First-principles data

trigonal Sn₄S₅Se₃ (space group P3m1), (0001) in-plane biaxial strain of +0.8% by PBE+D3(BJ) → electron effective mass 0.32 m0